Crystal	Symmetry	System	Theory	Result	lab value
SrSnO3	Imma	+3.6% uniaxial strain along [010]	DFT-HSE06	lattice constant a 5.679 Å; lattice constant b 8.340 Å; lattice constant c 5.701 Å; density 6.256 g/cm³; mean distance to the nearest neighbour 2.152 Å; shortest distance from Sn to its first shell of neighbours 2.040 Å	unstrained SrSnO3 (orthorhombic, Pnma): density 6.56 g/cm³ (powder, X-ray density)
VCrRh$_{10}$	Imm2	-	DFT-PBEsol	lattice constant a 8.041 Å; lattice constant b 8.510 Å; lattice constant c 4.642 Å; density 11.83 g/cm³; mean distance to the nearest neighbour 2.621 Å	-
Ga$_{4}$Al$_{2}$AsSb$_{5}$	C2	-	DFT-HSE06	lattice constant a 13.56 Å; lattice constant b 6.067 Å; lattice constant c 8.585 Å; density 5.038 g/cm³; mean distance to the nearest neighbour 2.578 Å; β of the conventional cell 108.5 °	-
ordered CdS$_{0.25}$Se$_{0.5}$Te$_{0.25}$	Amm2	-	DFT-HSE06	lattice constant a 4.373 Å; lattice constant b 8.759 Å; lattice constant c 12.37 Å; density 5.379 g/cm³; mean distance to the nearest neighbour 2.630 Å; shortest distance from Se to its first shell of neighbours 2.635 Å	-
Ni$_{3}$AgCu$_{4}$In$_{4}$	P3m1	-	DFT-PBEsol	lattice constant a 4.290 Å; lattice constant c 11.02 Å; density 9.431 g/cm³; mean distance to the nearest neighbour 2.586 Å	-
Cu2MoCl6	R-3	-0.75% biaxial strain in the (0001) plane	r2SCAN+D3(BJ)	lattice constant a 6.156 Å; lattice constant c 17.44 Å; density 3.792 g/cm³; mean distance to the nearest neighbour 2.228 Å; shortest distance from Cl to its first shell of neighbours 2.206 Å; longest distance from Cl to its first shell of neighbours 2.407 Å	-
NiAs-type BaO	P6$_{3}$/mmc	at 12 GPa	DFT-HSE06	lattice constant a 3.616 Å; lattice constant c 6.365 Å; density 7.064 g/cm³; mean distance to the nearest neighbour 2.625 Å; shortest distance from Ba to its first shell of neighbours 2.625 Å; longest distance from Ba to its first shell of neighbours 2.625 Å	BaO (rock salt, Fm-3m) at ambient pressure: density 5.992 g/cm³ (298 K, X-ray density)
AgIn$_{3}$Sb$_{3}$	I4mm	at 6 GPa	DFT-PBEsol	lattice constant a 3.200 Å; lattice constant c 30.81 Å; density 8.606 g/cm³; mean distance to the nearest neighbour 3.076 Å; shortest distance from Ag to its first shell of neighbours 2.905 Å; longest distance from Ag to its first shell of neighbours 3.200 Å	-
ordered In$_{0.5}$Al$_{0.25}$Ga$_{0.25}$Se	P1	+1.6% biaxial strain in the (010) plane	DFT-PBEsol	lattice constant a 6.266 Å; lattice constant b 6.284 Å; lattice constant c 6.952 Å; density 5.084 g/cm³; mean distance to the nearest neighbour 2.565 Å; shortest distance from Al to its first shell of neighbours 2.411 Å	-
LaRuIrAsP	C222	-	DFT-r2SCAN	lattice constant a 5.700 Å; lattice constant b 11.54 Å; lattice constant c 5.710 Å; density 9.516 g/cm³; mean distance to the nearest neighbour 2.532 Å	-
Ni$_{5}$In$_{3}$	Cmmm	-	DFT-r2SCAN	lattice constant a 6.969 Å; lattice constant b 8.003 Å; lattice constant c 3.989 Å; density 9.521 g/cm³; mean distance to the nearest neighbour 2.598 Å; shortest distance from Ni to its first shell of neighbours 2.563 Å	-
HfSeTe	Immm	at 4.5 GPa	rVV10	lattice constant a 3.924 Å; lattice constant b 7.369 Å; lattice constant c 13.11 Å; density 6.747 g/cm³; mean distance to the nearest neighbour 2.596 Å; mean distance from the Hf site to its 4 nearest neighbours 2.627 Å	-